Relaxed structures from a DFT study of these cases:
- an O vacancy with 2 N in place of 2 O beside it near the interface of orthorhombic HfO2(100) on amorphous SiO2
- an O vacancy near the interface of orthorhombic HfO2(100) on amorphous SiO2

They can include metastable forms and reference structures, such as a clean host or a free molecule. Learned potentials proposed many of the starting structures, and made any amorphous part.

A periodic cell (Hf50N2O171Si37, charge +4, net moment 2 μB), relaxed in HSE06:
260
Lattice="11.2608 0 0 0.0512 11.2991 0 0 0 25.829" pbc="T T T"
O 11.143 10.237 0.047
O 6.703 1.067 0.137
O 2.822 6.012 0.154
O 4.915 7.661 0.189
O 7.218 8.84 0.25
O 9.259 1.884 0.296
O 0.289 6.733 0.307
O 4.85 4.124 0.438
O 2.434 10.916 0.387
Hf 2.417 1.829 0.896
Hf 9.061 4.086 0.904
Hf 1.055 4.916 0.856
Hf 3.526 9.261 0.994
Hf 11.229 8.555 1.139
Hf 4.6 5.884 1.21
Hf 6.793 10.674 1.222
Hf 5.893 2.769 1.327
Hf 10.422 0.598 1.415
Hf 8.179 7.366 1.355
O 4.226 1.591 1.79
O 10.849 3.695 1.838
O 8.746 10.695 1.762
O 6.527 6.174 1.861
O 1.826 8.438 1.883
O 7.676 3.318 2.41
O 2.019 3.401 2.403
O 5.313 10.084 2.398
O 0.933 1.093 2.466
O 9.87 7.896 2.518
O 8.842 5.583 2.558
O 4.144 7.908 2.602
O 6.493 1.011 2.723
O 3.28 5.584 2.664
O 10.987 10.177 2.68
O 0.729 6.117 2.949
O 7.468 8.632 2.975
O 9.772 1.611 3.138
O 5.309 3.922 3.069
O 3.013 10.693 3.079
Hf 2.402 7.301 3.536
Hf 4.593 0.523 3.564
Hf 0.265 2.833 3.56
Hf 7.014 5.085 3.584
Hf 9.213 9.648 3.651
Hf 3.418 4.045 3.949
Hf 10.256 6.272 3.949
Hf 5.612 8.575 3.902
Hf 7.931 1.799 3.989
Hf 1.256 10.83 3.951
O 3.46 1.952 4.486
O 10.293 4.209 4.521
O 5.803 6.513 4.461
O 1.254 8.739 4.509
O 8.11 11.064 4.572
O 9.542 8.068 5.015
O 5.043 10.33 5.02
O 0.497 1.285 5.06
O 7.303 3.547 5.053
O 2.735 5.813 5.095
O 1.647 3.55 5.177
O 8.415 5.811 5.17
O 3.924 8.068 5.213
O 6.156 1.296 5.292
O 10.671 10.319 5.279
O 4.653 4.263 5.7
O 0.133 6.493 5.736
O 6.931 8.819 5.664
O 2.394 11.045 5.773
O 9.139 2.005 5.875
Hf 2.267 1.807 6.218
Hf 9.079 4.086 6.213
Hf 4.564 6.332 6.175
Hf 0.09 8.561 6.216
Hf 6.83 10.85 6.227
Hf 8.089 7.407 6.498
Hf 3.621 9.639 6.54
Hf 10.344 0.552 6.56
Hf 5.845 2.89 6.563
Hf 1.386 5.129 6.577
O 6.385 6.25 7.083
O 1.911 8.483 7.12
O 4.103 1.755 7.151
O 10.881 3.968 7.202
O 8.627 10.832 7.254
O 9.842 7.964 7.615
O 5.365 10.226 7.633
O 0.75 1.194 7.719
O 7.627 3.459 7.702
O 3.165 5.664 7.664
O 2.037 3.4 7.81
O 8.75 5.687 7.784
O 4.261 7.969 7.821
O 6.481 1.176 7.916
O 11.008 10.191 7.889
O 7.484 8.527 8.309
O 5.295 3.949 8.379
O 0.778 6.228 8.361
O 3.025 10.782 8.381
Hf 4.665 0.67 8.814
Hf 6.917 5.287 8.834
Hf 2.517 7.414 8.809
Hf 9.185 9.633 8.826
O 9.721 1.705 8.925
Hf 0.248 2.969 8.858
Hf 10.161 6.344 9.113
Hf 3.484 4.091 9.213
Hf 5.648 8.666 9.213
Hf 1.243 10.818 9.232
Hf 7.685 2.102 9.286
O 5.634 6.604 9.679
O 1.264 8.778 9.655
O 10.255 4.316 9.845
O 3.512 1.989 9.902
O 8.254 11.269 10.146
O 2.751 5.838 10.209
O 9.6 8.091 10.17
O 5.1 10.467 10.214
O 0.579 1.358 10.396
O 1.646 3.577 10.359
O 7.18 3.849 10.352
O 8.369 6.003 10.369
O 6.055 1.5 10.49
O 10.692 10.338 10.487
O 3.869 8.197 10.557
O 7.03 9.027 10.848
Hf 9.925 0.887 10.867
O 4.591 4.303 11.058
O 11.271 6.489 11.062
O 2.267 10.928 11.184
O 8.662 2.322 11.335
Hf 0.142 8.509 11.322
Hf 4.427 6.406 11.445
Hf 2.383 1.691 11.513
Hf 8.971 4.37 11.53
Hf 6.54 10.955 11.453
Hf 1.318 5.086 11.623
Hf 8.181 7.616 11.767
Hf 5.992 3.086 12.073
O 6.367 6.461 12.124
O 10.816 3.899 12.395
O 1.73 8.369 12.358
Hf 3.327 9.514 12.368
O 9.791 8.71 12.715
O 2.756 5.956 12.769
O 3.686 1.036 12.873
O 9.621 0.522 13
O 6.308 1.198 12.995
O 8.834 5.977 12.997
O 5.235 10.361 13.024
N 1.965 3.242 13.054
O 7.488 3.994 13.183
O 4.563 7.726 13.185
O 7.247 8.412 13.41
O 4.711 3.369 13.542
Si 6.093 7.33 13.544
Si 4.979 0.541 13.746
Si 0.452 3.665 13.746
N 10.362 11.074 13.678
O 0.724 5.285 14.085
Si 3.263 3.406 14.241
Si 7.854 5.298 14.166
Si 10.096 9.352 14.172
O 2.76 9.803 14.251
Si 2.235 5.961 14.354
O 6.539 6.174 14.609
O 0.258 8.893 14.642
O 11.084 2.582 14.694
O 3.113 4.826 15.041
O 2.236 7.33 15.142
Si 1.811 8.9 15.18
O 8.94 9.414 15.242
O 4.949 0.725 15.344
O 2.976 2.287 15.374
O 8.722 5.055 15.485
O 0.413 0.269 15.946
Si 11.074 1.757 16.102
Si 4.199 1.836 16.338
O 9.512 1.593 16.457
O 5.098 3.177 16.535
O 9.584 7.319 16.561
O 1.689 9.431 16.701
Si 9.418 5.735 16.813
Si 9.125 8.855 16.782
O 10.802 4.944 17.048
O 0.624 2.628 17.18
Si 0.531 10.47 17.167
O 7.529 3.052 17.289
O 10.36 9.713 17.37
O 7.715 9.023 17.541
O 3.743 1.346 17.81
Si 8.712 2.095 17.776
Si 6.081 3.554 17.771
Si 11.102 3.72 18.092
O 6.135 5.113 18.215
O 8.647 5.529 18.186
O 0.777 0.023 18.496
O 8.126 0.82 18.551
O 9.772 2.966 18.642
O 5.615 2.661 19.026
Si 7.013 8.827 19.017
Si 7.357 5.751 19.11
O 5.398 8.934 19.195
Si 4.284 1.791 19.305
O 0.718 4.194 19.321
O 7.327 7.314 19.445
O 1.187 6.789 19.625
O 0.526 9.286 19.937
Si 8.399 0.059 19.95
O 7.681 9.942 19.972
Si 0.294 10.866 19.963
O 4.697 0.477 20.116
O 10.008 11.135 20.135
O 3.315 2.636 20.306
Si 1.152 5.339 20.343
O 3.006 8.592 20.355
O 7.513 4.969 20.504
Si 1.468 8.13 20.488
Si 4.593 8.676 20.596
O 2.636 5.069 20.881
O 1.002 0.358 21.12
O 7.953 1.023 21.139
O 5.09 4.33 21.164
O 5.122 7.34 21.338
Si 3.579 3.871 21.355
O 0.175 5.409 21.637
Si 4.667 0.102 21.694
Si 6.563 4.565 21.744
O 4.934 9.817 21.693
O 0.965 7.875 22.012
O 3.267 0.455 22.364
Si 7.219 1.617 22.408
O 7.126 3.214 22.393
Si 1.691 0.621 22.531
O 5.779 0.911 22.535
Si 0.392 6.554 22.761
O 6.451 5.725 22.872
Si 5.426 6.972 22.877
O 3.369 3.626 22.955
O 1.372 2.09 23.133
O 10.297 6.704 23.623
O 4.052 6.668 23.663
O 6.148 8.194 23.698
O 1.242 10.848 23.655
O 8.103 1.32 23.751
O 1.552 6.202 23.826
Si 2.514 2.816 24.055
Si 2.762 6.933 24.612
O 3.323 1.736 24.935
O 2.594 8.458 25.14
Si 7.906 1.885 25.218
Si 10.107 6.406 25.206
Si 5.859 8.679 25.179
Si 1.134 11.062 25.223
O 1.868 3.553 25.424
O 10.603 4.747 25.464
O 7.411 3.384 25.595
O 5.185 10.096 25.596
O 0.585 1.227 25.767
O 8.576 5.866 25.792
O 9.618 7.96 25.799
